DFT results

free-standing (100) slab of polar orthorhombic (Pca21) Hf<sub>0.5</sub>Zr<sub>0.5</sub>O<sub>2</sub> with 6 cation layers, polar c axis, alternating Hf/Zr planes, 1 × (O → NH) per 26 Å² surface cell on each side / HSE06 on r2SCAN+rVV10 geometries (remark: not checked against measurements; the bare film is only metastable; sensitive to the arrangement of H) / ionisation potential shift relative to the clean slab (measured from the bulk valence band maximum, averaged over the two faces): -1.06 eV